First-principles data

DFT (r2SCAN) predicts that half-Heusler PtHfGe [F-43m] (uniaxial [001] strain of +3.6%) (remark: without LO-TO splitting) has a top zone-centre optical mode of 182 cm⁻¹.
hybrid DFT (HSE06) predicts that ordered AgIn0.5Al0.5OSe [P1] has a min. optical phonon freq. at Γ (imag. as negative) of 35.83 cm⁻¹.
HSE06+BSE predicts that Mg6SeS5 [P-62m] has a refractive index n at 589 nm with electron-hole interaction of 2.550.
TPSS gives intermetallic RhAl3 [Cmcm] a mean density of states in a window of roughly ±0.2 eV centred on E_F of 0.258 states/eV per atom and a total energy with respect to the P63/mmc structure of -25.63 meV atom⁻¹.